DFT results

LiCdPO4 [Pna2_1, orthorhombic] by r2SCAN -> powder d 0.06 pm/V, largest d with pump and harmonic polarised alike 0.09 pm/V, Miller ratio 0.009 pm/V
wurtz-stannite Ag2CdGeS4 by r2SCAN -> powder d 12.7 pm/V, largest d with pump and harmonic polarised alike 29.6 pm/V, Miller ratio 0.086 pm/V
Ca4GeSe5 [I4, tetragonal] by r2SCAN -> powder d 20.9 pm/V, largest d with pump and harmonic polarised alike 41.5 pm/V, Miller ratio 0.130 pm/V
YBiV2O8 [I-4m2] by r2SCAN -> powder d 2.36 pm/V, largest d with pump and harmonic polarised alike 3.22 pm/V, Miller ratio 0.048 pm/V
Sr2ScAlO5 [Ima2, orthorhombic] by r2SCAN -> powder d 0.39 pm/V, largest d with pump and harmonic polarised alike 0.60 pm/V, Miller ratio 0.025 pm/V
CaMgSi2P4 [I-4, tetragonal] by r2SCAN -> powder d 18.4 pm/V, largest d with pump and harmonic polarised alike 25.1 pm/V, Miller ratio 0.043 pm/V
B2S2O9 [C2, monoclinic] by r2SCAN -> powder d 0.87 pm/V, largest d with pump and harmonic polarised alike 1.28 pm/V, Miller ratio 0.217 pm/V
wurtz-stannite AgCd2GaSe4 by r2SCAN -> powder d 17.6 pm/V, largest d with pump and harmonic polarised alike 34.6 pm/V, Miller ratio 0.088 pm/V
cristobalite-type phosphorus oxynitride [I2_12_12_1, orthorhombic] by r2SCAN -> powder d 2.07 pm/V, largest d with pump and harmonic polarised alike 2.83 pm/V, Miller ratio 0.244 pm/V
ordered MgTe0.75Se0.25 [P-4m2, tetragonal] by r2SCAN -> powder d 6.85 pm/V, largest d with pump and harmonic polarised alike 9.36 pm/V, Miller ratio 0.122 pm/V
Sr2MgSb2 [Cmc2_1, orthorhombic] by r2SCAN -> powder d 11.9 pm/V, largest d with pump and harmonic polarised alike 19.2 pm/V, Miller ratio 0.030 pm/V
Lu3Y13O24 [C2] by r2SCAN -> powder d 0.18 pm/V, largest d with pump and harmonic polarised alike 0.26 pm/V, Miller ratio 0.008 pm/V
zinc tantalate [Imm2, orthorhombic] by r2SCAN -> powder d 5.62 pm/V, largest d with pump and harmonic polarised alike 13.5 pm/V, Miller ratio 0.081 pm/V
chalcopyrite ZnSiSb2 by r2SCAN -> powder d 176 pm/V, largest d with pump and harmonic polarised alike 241 pm/V, Miller ratio 0.077 pm/V
BaAu2GeSeS3 [P1, triclinic] by r2SCAN -> powder d 15.8 pm/V, largest d with pump and harmonic polarised alike 24.8 pm/V, Miller ratio 0.094 pm/V
MgZnS2 [I-42d] by r2SCAN -> powder d 3.85 pm/V, largest d with pump and harmonic polarised alike 5.26 pm/V, Miller ratio 0.089 pm/V
C3H4KN7O [P2_1, monoclinic] by r2SCAN -> powder d 0.37 pm/V, largest d with pump and harmonic polarised alike 0.82 pm/V, Miller ratio 0.083 pm/V
ordered Mg0.5Hg0.5Se [Pmn2_1, orthorhombic] by r2SCAN -> powder d 41.0 pm/V, largest d with pump and harmonic polarised alike 62.1 pm/V, Miller ratio 0.219 pm/V
SrCaMgAsP [Cmc2_1, orthorhombic] by r2SCAN -> powder d 6.65 pm/V, largest d with pump and harmonic polarised alike 9.68 pm/V, Miller ratio 0.026 pm/V
MgHg2Se2S [Cmc2_1, orthorhombic] by r2SCAN -> powder d 30.0 pm/V, largest d with pump and harmonic polarised alike 47.7 pm/V, Miller ratio 0.123 pm/V
ordered CdTe0.5S0.5 [P-4m2, tetragonal] by r2SCAN -> powder d 25.5 pm/V, largest d with pump and harmonic polarised alike 34.9 pm/V, Miller ratio 0.140 pm/V
MgInGaSe4 [I-4, tetragonal] by r2SCAN -> powder d 20.5 pm/V, largest d with pump and harmonic polarised alike 28.0 pm/V, Miller ratio 0.186 pm/V
ordered CdTe0.75Se0.25 [P-43m, cubic] by r2SCAN -> powder d 50.6 pm/V, largest d with pump and harmonic polarised alike 69.1 pm/V, refractive index 2.706, Miller ratio 0.200 pm/V
Te2SO7 [Pmn2_1, orthorhombic] by r2SCAN -> powder d 5.27 pm/V, largest d with pump and harmonic polarised alike 9.08 pm/V, Miller ratio 0.176 pm/V